Calculated properties

C<sub>10</sub>H<sub>10</sub>Cl<sub>6</sub>N<sub>2</sub>Pt [Ibam] by r2SCAN+rVV10 -> 2p-projected electron count per C site in the occupied bands 2.7, occupied C 2p band centre relative to the VBM -5.25 eV, 3p-projected electron count per Cl site in the occupied bands 5.4, occupied Cl 3p band centre relative to the VBM -1.72 eV